First-principles data

When the gas-phase reaction Si2Cl6 → SiCl4 + SiCl2 is calculated with optB88-vdW//PBE0-D3(BJ) (remark: not checked against measurements), the ΔrH(298 K) is 128.9 kJ mol⁻¹.
When an In atom (bonded to 6 O; to 5 O without the defect; 2.73 Å from the defect) at interstitial H (charge -1; as a hydroxyl; nearest metals In at 2.7 Å, In at 2.8 Å, Ga at 3.2 Å, In at 3.5 Å and Zn at 3.5 Å) in non-crystalline InGaZnO₄ formed by cooling at 270 kelvin per picosecond is calculated with r2SCAN (remark: not checked against measurements; a learned potential made the glass; it may ionize in a larger cell; metals trap two of the electrons, and in HSE06 such forms are almost never as stable as charge +1; without the cell's charged background, about 0.2 eV higher per unit of positive charge; with the core hole its sign may differ), the ΔEB(In 1s, initial state) with respect to the pristine-film In average is -0.11 eV and the change in the atom's initial-state In 1s binding energy on introducing the defect is -0.36 eV.
When an O atom (bonded to H and O, and to Ir of the surface; donating an H bond to O) of intact adsorbed H2O2 on Ir(111)-(2×2) with 0.25 ML of O in fcc sites (adsorption density 0.98 nm⁻²) is calculated with r2SCAN+rVV10 (remark: at best metastable, as a reacted form is lower), the internuclear distance of the oxygen-hydrogen bond is 0.98 Å, the O–O bond length is 1.46 Å, the O–Ir(surf) bond length is 2.19 Å, the donated H-bond length (H···O) is 2.29 Å and the height above the topmost non-hydrogen atom of the adsorbate-free surface is 1.0 Å.
When the C_{Si}–C_{Si} center in β-Si₃N₄ (charge -1, spin 1/2, about C1 symmetry, nucleus: C with 3 N at 1.45 to 1.47 Å, part of the defect and with the most spin) is calculated with r2SCAN on HSE06 geometries (remark: this charge is never the stable one), the atomic spin population (Voronoi partitioning) is 0.654 electrons.
We ran rev-vdW-DF2 on atomic C adlayer on Ni(111) (slab cell with a surface area of 0.85 nm²) (remark: the surface itself rearranges; may be far too high, as forms that rebuild the surface were set aside; the thin slab's top layer has slid) and found that its eΦ at an adsorbate coverage of 13.0 per nm² is 5.56 eV and its layer-averaged Bader charge of the adsorbates at a surface density of 13.0 nm⁻² is -0.71 e.
We ran CCSD(T)//ωB97X-D3(BJ) on the gas-phase ion-pair dissociation e⁻ + PdO(OH) → Pd(OH)⁺ + O⁻ + e⁻ (remark: not checked against measurements) and found that its thermochemical threshold at 0 K is 10.45 eV.
We ran r2SCAN+rVV10 on single-layer GeSe with the SnS-type structure (with +1% biaxial strain applied, after relaxing an initially polar structure) (remark: not checked against measurements) and found that its armchair component of the 2D stress (tension taken as positive) is 0.36 N/m and its 2D stress in the zigzag direction (tensile positive) is 0.65 N/m.
When Al-Ta co-doped Pbcn HfO₂ (12.5 cat.% Al, 12.5 cat.% Ta) (cell and ions relaxed to zero stress, single Hf₂₄Al₄Ta₄O₆₄ SQS cell) is calculated with r2SCAN+rVV10, the mean Al charge state from Bader partitioning, positive for electron loss is 2.60 e, the mean Hf charge state from Bader partitioning, positive for electron loss is 2.73 e, the mean Ta charge state from Bader partitioning, positive for electron loss is 3.04 e and the mean O charge state from Bader partitioning, positive for electron loss is -1.38 e.
When Cr_{Ga} in 3C-GaP is calculated with DD-RSH-CAM (remark: a charge may not be stable; this method missed its lab check), the highest stable charge state is 1 e and the lowest thermodynamically stable charge state is -2 e.
We ran rev-vdW-DF2 on the decomposition of adsorbed BOC(CH₃)(CHC(CH₃)(O)) to adsorbed acetylacetonate and adsorbed atomic boron on the (111) surface of copper (acac: acetylacetonate) (remark: not checked against measurements) and found that its reaction energy at infinite separation of the adsorbed species is 1.75 eV.
When the gas-phase dissociative electron attachment e⁻ + GeHMe2Cl → GeMe2Cl + H⁻ is calculated with ωB97M-V//ωB97X-D3(BJ) (remark: not checked against measurements), the thermochemical threshold at 0 K is 2.75 eV.
When the recoil ejection of Cl from the surface of (OH + H)/Si(100)-(2×1) (one pair per dimer, all OH on one side of the row, then OH → Cl at 3.4 nm⁻²) (chlorine at the very top of the slab, attached through 1 Cl–Si bond, recoiling perpendicularly outward, 0 K, 1.18 nm² cell) is calculated with r2SCAN molecular dynamics (remark: not checked against measurements), the est. post-escape outward K.E. of Cl (recoil energy 5.035 eV) is 0.10 eV and the est. post-escape outward K.E. of Cl (recoil energy 6.065 eV) is 1.40 eV.
We ran rev-vdW-DF2 on an adlayer of atomic I on Si-terminated TiSi(210) (axes b < c < a) (0.97 nm² cell) (remark: not checked against measurements) and found that its average formation energy per adsorbate at a coverage of 8.2 nm⁻², relative to gas-phase I2 is -1.20 eV.
We ran HSE06 on r2SCAN geometries on an O atom (bonded to 2 In and 1 Ga; to 2 In and 2 Ga without the defect; 2.48 Å from the defect) at an O vacancy holding one H (charge -1; as H on metal; the missing O was bonded to 2 In and 1 Ga; nearest metals In at 2.0 Å, In at 2.0 Å, In at 3.4 Å, In at 3.4 Å and In at 3.5 Å) in amorphous In-Ga oxide (In:Ga = 3:1) (remark: such values missed their lab check; a learned potential made the glass; metals trap two of the electrons, and in HSE06 such forms are almost never as stable as charge +1) and found that its ¹⁷O QCC (C_Q) is 4.57 MHz.
We ran B2GP-PLYP-D3(BJ)//ωB97X-D3(BJ) on the gas-phase dissociative ionization e⁻ + ReOCl3 → ReOCl2⁺ + Cl + 2 e⁻ (remark: not checked against measurements; a ground state's spin is unsure) and found that its thermochemical threshold at 0 K is 12.21 eV.
We ran r2SCAN+rVV10 on monoclinic (P21/c) HfO₂ with Nb on 12.5% of cation sites and N on 6.25% of anion sites (cell and ions relaxed to zero stress, single Hf₂₈Nb₄O₆₀N₄ SQS cell) and found that its direction-averaged clamped-strain static permittivity is 19.6, its ε_min^S (static, smallest principal value) is 15.5, its intermediate principal component of the static permittivity tensor (clamped) is 21.1 and its maximum principal static dielectric constant, strain-clamped is 22.3.
We ran PBEsol (partly with r2SCAN force constants) + T-matrix and Boltzmann transport on Er on C's site in C (Fd-3m) (charge -1, no free-carrier scattering, 1e20 defects/cm³) (remark: the same calculation in r2SCAN missed its lab check on dopants that give free carriers; from a small supercell, whose images affect the defect strongly) and found that its lattice thermal conductivity (LTC) at T = 200 K is 354 W m-1 K-1, its lattice thermal conductivity (LTC) at T = 400 K is 372 W m-1 K-1 and its lattice thermal conductivity (LTC) at T = 600 K is 349 W m-1 K-1.
When a B atom (in BCl2; bonded to 2 Cl, and to O of the surface) of the adsorbed product of the step O-H* + BCl3 → O-BCl2* + HCl on α-cristobalite SiO2(101) with 4.9 single silanols per nm² (coverage 0.61 per nm²) is calculated with r2SCAN on r2SCAN+rVV10 geometries (remark: the product may have lower forms), the Q_Bader of B (ground state) is 2.19 e, the Bader charge on core-ionised B, counting the hole's positive charge is 1.21 e and the screening electrons gained by the adsorbate with the core hole (Bader count, which overstates charge transfer) is 0.47.
When oxygen atom at a regular site near the amorphous Al₂O₃/amorphous InGaZn₄O₇ interface (0.2 Å into the amorphous Al2O3 from interface 1, total charge +1, reaction: O-H → H on another O, sought towards the channel's middle) is calculated with HSE06 + transition-state theory with a kT/h prefactor (remark: one path at one site in one model; the reactants have a lower arrangement; not checked against measurements), the log10 of the ZPE-corrected forward rate constant in s⁻¹ at 125 °C is 2.8 and the log10 of the ZPE-corrected forward rate constant in s⁻¹ at 400 °C is 7.1.
We ran HSE06 on H-decorated O vacancy near the interface of amorphous Al₂O₃ on amorphous InGa₃Zn₂O₈ (0.7 Å into the a-Al₂O₃ from interface 1) (remark: one site in one model; a lower structure may be missing; the passivant doesn't stay bonded at the defect; includes a wider rearrangement of the stack; not checked against measurements) and found that its ΔE of the passivation reaction with H₂ molecules as reference, EF = midgap of a-InGa₃Zn₂O₈ (ΔE < 0 exothermic) is -2.30 eV.
We ran r2SCAN on a single interstitial K atom in a-La₂O₃ (+1 charge state, average over supercells) (remark: not checked against measurements; a learned potential made the glass; a lower path may be missing; a saddle is unconfirmed) and found that its Em for migration 10 Å away from the lowest-energy site is 3.09 eV.
When gaseous In(tBu) (name: (tert-butyl)indium) is calculated with ωB97M-V//ωB97X-D3(BJ) (remark: not checked against measurements), the AIE is 6.41 eV.
We ran r2SCAN on Sn_{In} in bixbyite In₂O₃ (In position of site symmetry S₆, defect charge +1) and found that its off-centre shift of tin relative to the lattice site is 0.00 Å.
We ran r2SCAN+rVV10 on rescaled rev-vdW-DF2 geometries on substitutional Pt at the Co site 0.1 Å below the Co/Si-terminated CoSi(100) surface (remark: the same calculation in rev-vdW-DF2 missed its lab check on pure metals; the slab may have a lower magnetic state; the clean slab may be magnetic) and found that its substitution energy of Pt for Co relative to solid Pt and ferromagnetic bulk Co is -0.95 eV.
We ran rev-vdW-DF2 on sulfur interstitial in the subsurface region of Al(111) (2.0 S atoms/nm², lowest-energy site 2.15–4.3 Å below the surface) (remark: a host atom moved far off its site) and found that its greatest distance moved by a host atom is 1.26 Å and its deformation energy E_def of the host lattice is 2.64 eV.
When C_Se in free-standing monolayer 2H-WSe₂ under 4% biaxial tensile strain is calculated with r2SCAN+rVV10 (remark: a lower bound, as the guest's own compounds aren't counted; not checked against measurements), the formation energy of the neutral defect under W-rich conditions, with C from graphite is 2.51 eV and the formation energy of the neutral defect under Se-rich conditions, with C from graphite is 3.26 eV.
We ran ωB97M-V//ωB97X-D3(BJ) on the gas-phase dissociation WF6(SMe2) → WF6 + Me2S (remark: not checked against measurements) and found that its bond dissociation energy (BDE) at 0 K is 0.15 eV.
We ran r2SCAN+rVV10 on yttrium-doped tetragonal Hf₀.₅Zr₀.₅O₂ (space group P42/nmc) with Y on 12.5% of its cation sites and compensating vacancies on 3.12% of its O sites (Hf₁₄Zr₁₄Y₄O₆₂ SQS supercell, one configuration, matched to the polar phase's (111) plane at +2% biaxial strain, own lowest-energy orientation) (remark: the tetragonal cell is distorted, and is tetragonal only on average) and found that its CN_eff(O) is 3.4 and its average bond length of O is 2.164 Å.
We ran ωB97M-V//PBE0-D3(BJ) on the gas-phase reaction Al(N(CH3)2)2Cl → AlH(N(CH3)2)Cl + CH3NCH2 (remark: this method missed its lab check on main-group barriers) and found that its activation enthalpy at 298 K (one step) is 176.0 kJ mol⁻¹.
When CH₃N(CH)CH* → CH₃NCH* + CH* on Al/Ir-terminated IrAl(110) is calculated with RPBE//rev-vdW-DF2, the energy barrier for the surface reaction from the adsorbed initial state is 1.60 eV.
We ran HSE06 on polar orthorhombic (Pca21) Hf0.5Zr0.5O2 with S on 3.12% of the anion sites (at zero stress, single quasirandom Hf₁₆Zr₁₆O₆₂S₂ supercell without domain walls, tensor axes: 1 long axis, 3 along P (P = 0 in fluorite)) (remark: not checked against measurements) and found that its C11 is 362 GPa, its C22 is 378 GPa, its C33 is 364 GPa, its C23 is 126 GPa, its C13 is 100 GPa and its C12 is 146 GPa.
When CoSi₂ (Fm3̄m) (Si-rich by 0.2 at.%) is calculated with r2SCAN + transition-state theory with r2SCAN vibrations (remark: this method missed its lab check on diffusion in compounds; a lower path may exist), the activation energy for net-transport (non-tracer) diffusion of whole formula units at 300 °C is 3.05 eV and the activation volume ΔV* of the net-transport diffusion coefficient of complete formula units (not a tracer coefficient) is 0.82 atomic volumes.